{"compound": "Zn4AuSr5", "space_group": "P4/mmm, no. 123", "method": "r²SCAN", "modulus of rigidity [GPa]": 18.4, "elastic modulus (E) [GPa]": 46.1, "Poisson coefficient": 0.25, "theoretical density [g cm⁻³]": 5.15, "hydrostatic bulk modulus [GPa]": 30.9, "universal anisotropic index": 0.06}